First-principles data

hexagonal TbCdGa (#189) / r2SCAN, with independent particles / extinction coefficient k of the film at 248 nm 2.28 / film n at 248 nm 1.51